First-principles data

Calculations on the reaction Ru(CH2CHCHCH2)(PhEt)* → Ru(CH2CHCHCH2)* + PhEt* on Ru(0001) (PhEt: ethylbenzene) with RPBE//rev-vdW-DF2 (remark: a bond is so stretched that an adsorbate may be little more than its pieces) yield an activation barrier from the adsorbed reactant of 0.42 eV.
Calculations on the reaction SiF2I2* → SiFI2* + F* on Si/Ti-terminated Ti5Si3(0001) with r2SCAN+rVV10//rev-vdW-DF2 (remark: the same calculation in rev-vdW-DF2 missed its lab check; run without spin, with rev-vdW-DF2's change with spin added; the program warned about an electronic state; an adsorbate has partly split; the barrier may be too low, as DFT didn't follow the whole path; it probably has a faster way to split) yield an activation barrier from the adsorbed reactant of 0.27 eV.
With r2SCAN+rVV10//rev-vdW-DF2, we obtain for the decomposition CH3N(CH2)CH2* → CH2NCH2* + CH3* on CuAl(001) in its η2 phase (Al/Cu-terminated, axes b < c < a) (remark: the same calculation in rev-vdW-DF2 missed its lab check; a stray imaginary mode, so a lower structure may lie near) an activation barrier from the adsorbed reactant of 2.00 eV.
With r2SCAN+rVV10//rev-vdW-DF2, we obtain for *HCO → *CO + *H on Ni2Al3(10-11) (Al-terminated) (remark: the same calculation in rev-vdW-DF2 missed its lab check; a much lower path may exist) an activation barrier from the adsorbed reactant of 1.91 eV.
Calculations on the reaction Ta(NH2)Cp2* → Ta(NH2)(Cp)* + (Cp)* on N-terminated ε-TaN(10-11) with rev-vdW-DF2 (remark: this method missed its lab check) yield an activation barrier from the adsorbed reactant of 0.23 eV.
Calculations on the reaction Al(CH3)3Cl* → Al(CH3)3* + Cl* on Al-terminated θ-CuAl2(001) with rev-vdW-DF2 (remark: this method missed its lab check) yield an activation barrier from the adsorbed reactant of 0.38 eV.
With RPBE//rev-vdW-DF2, we obtain for the SiH2I2* → SiH2I* + I* step on Si-terminated Mo3Si(110) at a CO precoverage of 3.0 nm⁻² (A = 1.35 nm²) (remark: it may split as it lands) an activation barrier from the adsorbed reactant of 0.20 eV.
Calculations on the reaction Rh(hfac)(CO)2* → Rh(CF3C(O)CC(CF3)O)(CO)2* + H* on Rh(111) precovered with 5.7 CO per nm² (1.57 nm² cell, hfac: hexafluoroacetylacetonate) with rev-vdW-DF2 (remark: this method missed its lab check on clean surfaces' barriers; the barrier may be too high, as the path starts above the reactants' lowest state) yield an activation barrier from the adsorbed reactant of 1.36 eV, an energy of the transition state relative to the gas-phase reactant of -1.10 eV and an energy of the transition state less that on the clean surface, both relative to the gas of 0.91 eV.
With r2SCAN+rVV10//rev-vdW-DF2, we obtain for the reaction IrF* → Ir* + F* on Ir(111) precovered with 16.5 Si per nm² (1.03 nm² cell) (remark: the same calculation in rev-vdW-DF2 missed its lab check on clean surfaces' barriers; the surface itself rearranges; the layer rearranges into a lower form than its reference; the layer has a lower arrangement that the search missed; counts from the reactant's rearranged layer; the top may be too high, as its layer is in a higher form than the reactant's; the layer is metastable) an activation barrier from the adsorbed reactant of 0.50 eV.
Calculations on the reaction Co(acac)3* → Co(CH3C(O)CHC(CH2)O)(acac)2* + H* on Si-terminated CoSi2(111) precovered with 16.1 Si per nm² (1.49 nm² cell, acac: acetylacetonate) with r2SCAN+rVV10//rev-vdW-DF2 (remark: the same calculation in rev-vdW-DF2 missed its lab check on clean surfaces' barriers) yield an activation barrier from the adsorbed reactant of 2.28 eV and an energy of the transition state relative to the gas-phase reactant of 0.00 eV.
Calculations on N<sub>2</sub>H<sub>4</sub>* dissociation to NH<sub>2</sub>NH* + H* on (CH<sub>3</sub>)<sub>3</sub>CN/Mo(110) with 2.9 (CH<sub>3</sub>)<sub>3</sub>CN species/nm² (1.75 nm² cell) with optB88-vdW//rev-vdW-DF2 (remark: the same calculation in rev-vdW-DF2 missed its lab check on clean surfaces' barriers) yield an activation barrier from the adsorbed reactant of 0.55 eV and a reverse activation barrier from the separately adsorbed products of 2.04 eV.
With rev-vdW-DF2, we obtain for the reaction TiI4* → TiI3* + I* on Si-terminated C54-TiSi2(111) precovered with 3.7 N(CH3)2 per nm² (1.36 nm² cell) (remark: this method missed its lab check on clean surfaces' barriers; the surface itself rearranges; the layer rearranges into a higher form than its reference, and a lower one may exist) an activation barrier from the adsorbed reactant of 1.31 eV and an energy of the transition state relative to the gas-phase reactant of 0.52 eV.
With optB88-vdW//rev-vdW-DF2, we obtain for the breakup of adsorbed Al(N(CH3)2)Cl into surface-bound AlCl and N(CH3)2 fragments on the Al/Ru-terminated (110) face of RuAl (remark: the same calculation in rev-vdW-DF2 missed its lab check) an activation barrier from the adsorbed reactant of 0.51 eV.
With rev-vdW-DF2, we obtain for the reaction NiCp(NO)* → Ni(cyclo[CCHCHCHCH])(NO)* + H* on Ni/Si-terminated NiSi(111) precovered with 5.2 CH3 per nm² (1.16 nm² cell) (remark: this method missed its lab check on clean surfaces' barriers; the layer rearranges into a higher form than its reference, and a lower one may exist; an adsorbed state may be short-lived; the barrier may be too high, as the path starts above the reactants' lowest state) an activation barrier from the adsorbed reactant of 1.85 eV.
Calculations on the Ni(CH2CHCH2)(CH2CCH2)–H bond-breaking step Ni(CH2CHCH2)2* → Ni(CH2CHCH2)(CH2CCH2)* + H* on Ni-terminated δ-Ni2Si(100) (b < a < c) with 5.7 Cl nm⁻² preadsorbed (A = 1.05 nm²) with optB88-vdW//rev-vdW-DF2 (remark: the same calculation in rev-vdW-DF2 missed its lab check on clean surfaces' barriers; the layer rearranges into a higher form than its reference, and a lower one may exist; DFT didn't follow the whole path) yield an activation barrier from the adsorbed reactant of 1.14 eV and an energy of the transition state relative to the gas-phase reactant of -0.56 eV.
With RPBE//rev-vdW-DF2, we obtain for the decomposition of chemisorbed or physisorbed Hf(NH)F2 to surface-bound HfNF2 and H on Hf/N-terminated HfN(100) (remark: the barrier may be too low, as DFT didn't follow the whole path) an activation barrier from the adsorbed reactant of 1.31 eV.